Task: estimate the HSE06 result for Al1 Cs1 H6 Na1 Rb1 (F-43m) (+1% isotropic strain within the (001) plane).
Answer: calculated bandgap energy 3.16 eV

Task: estimate the SCAN result for Al1 As2 B4 P3 (R3m) (under 6 GPa pressure).
Answer: calculated smallest valence-to-conduction band gap at the same k-point 1.829 eV